Calculated properties

We ran PBEsol on MnCu2Zn (space group P4/mmm) and found that its lattice constant a is 2.650 Å, its lattice constant c is 6.913 Å, its density is 8.465 g/cm³ and its mean distance to the nearest neighbour is 2.548 Å.